formula & space group & functional & remark & formation energy referenced to the I$\bar{4}$2m phases of FrTl$_2$NbS$_4$ and FrTl$_2$NbSe$_4$ [meV per atom] \\
\hline
FrNbS$_2$Se$_2$Tl$_2$ & Fmm2 & PBEsol+SOC & doubtful: it includes the strain energy of another functional's geometry & -13.18 \\